DFT results

A Br atom (bonded to Hf of the surface; accepting an H bond from O) of reacted SiBr4 (split into Br3Si (on Hf and O) and Br (on Hf)) on hydroxylated monoclinic HfO2(-111), with 2.3 terminal OH and 2.3 bridging OH per nm² (coverage 0.76 per nm²) was studied in HSE06 ΔSCF on r2SCAN+rVV10 geometries (remark: not checked against measurements; other products may be lower), where its core-level Br 3d5/2 binding-energy shift (relative to Br bonded to Si in gaseous SiBr4) equals -3.56 eV.